Calculated properties

## Au6ScY5 (space group Immm)
r2SCAN results
colour CIELAB (L*): 70
colour CIELAB (a*): 5
colour CIELAB (b*): 14
colour CIELAB (C*): 15

## ErCs3F6 (space group C2/m)
r2SCAN results
distance to the next valence band: 0.02 eV

## In3AuAgIrY3 (space group P-6)
r2SCAN results
quadrupole coupling size (In): 185 MHz
highest NQR line (In): 30.5 MHz

## WCrLaO6 (space group P-31c)
r2SCAN+U shifted to the HSE06 gap results
refractive index at long wavelengths: 2.11
electronic permittivity: 4.44
refractive index at 589 nm: 2.17
birefringence at long wavelengths: 0.065
birefringence at 589 nm: 0.074
Abbe number: 24

## C14H11ClN4O2S (space group P-1)
r2SCAN+rVV10 results
calculated least direct gap: 2.18 eV

## TiCu3O4 (space group C2/m)
r2SCAN+U results
bulk modulus: 108 GPa

## Ce6B2C3Br3 (space group P2/m)
r2SCAN results
density: 6.14 g/cm³

## Cu3Pd12Rh (space group P4/mmm)
r2SCAN results
field gradient Vzz (Rh): -1.54 ×10²¹ V/m²
field gradient's asymmetry (Rh): 0.00